DFT results

Q: What does HSE06@PBE give for vacancy-ordered double perovskite cesium hexachloropalladate(IV) [#225]?
A: The calculated smallest valence-to-conduction band gap at the same k-point is 2.712 eV.

Task: estimate the HSE06@PBE result for In4GaP5 [Imm2] (-3.6% uniaxial strain along [001]).
Answer: calculated smallest valence-to-conduction band gap at the same k-point 1.349 eV
When unstrained Ga0.2In0.8P (alloy, F-43m) is measured, the band gap is 1.54 eV (single crystal, 300 K, direct, absorption).

Task: estimate the GW (G0W0 from PBE) result for ZnMg3O4 [#221] ((001) in-plane biaxial strain of +2%).
Answer: calculated smallest valence-to-conduction band gap at the same k-point 4.852 eV

Q: What does TASK give for Li3N [P6/mmm] (-0.5% biaxial strain in the (0001) plane)?
A: The calculated smallest valence-to-conduction band gap at the same k-point is 2.078 eV.

Task: estimate the DFT (r2SCAN) result for Ti2PbSrO6 [#123].
Answer: calculated smallest valence-to-conduction band gap at the same k-point 2.446 eV

Task: estimate the HSE03 result for ZrSSe [#156].
Answer: calculated smallest valence-to-conduction band gap at the same k-point 1.292 eV

Q: What does r2SCANh give for Cu2O [Pn-3m]?
A: The calculated smallest valence-to-conduction band gap at the same k-point is 1.562 eV.
Experimentally, it has a band gap of 2.2 eV (0 K).

Task: estimate the SCAN result for barium hexafluorotitanate [#148] (remark: doubtful: it relaxed to a cell whose proportions differ from the given one's by over 8%).
Answer: calculated smallest valence-to-conduction band gap at the same k-point 5.492 eV

Task: estimate the PBE0@PBE result for an ultrathin sheet of AgBP2S6 (biaxially strained in plane by +1.5%).
Answer: calculated smallest valence-to-conduction band gap at the same k-point 2.998 eV

Q: What does DFT-PBEsol give for TaY2AsO8 [#8] ((100) in-plane biaxial strain of -2%)?
A: The calculated smallest valence-to-conduction band gap at the same k-point is 3.066 eV.

Task: estimate the HSE06@PBE result for GeSiO4 [Cmmm] (+2% biaxial strain in the (001) plane).
Answer: calculated smallest valence-to-conduction band gap at the same k-point 4.784 eV

Q: What does DFT (r2SCAN) give for GaNbO4 [C2/m] (+0.75% biaxial strain in the (010) plane)?
A: The calculated smallest valence-to-conduction band gap at the same k-point is 4.256 eV.

Task: estimate the GFN1-xTB (tight binding) result for a sheet of MoW3S2Se6 (+2% biaxial strain in its plane).
Answer: calculated smallest valence-to-conduction band gap at the same k-point 1.593 eV

Q: What does hybrid DFT (HSE06) give for TaNaS3 [#161]?
A: The calculated smallest valence-to-conduction band gap at the same k-point is 1.437 eV.

Task: estimate the PBE0@PBE result for Mo2W2SSe7 [#156] ((0001) in-plane biaxial strain of -1.5%).
Answer: calculated smallest valence-to-conduction band gap at the same k-point 2.741 eV

Q: What does HSE06@PBE give for Be4I5Br3 [#1] (-1.5% (001) biaxial strain, out-of-plane dimension fixed)?
A: The calculated smallest valence-to-conduction band gap at the same k-point is 5.280 eV.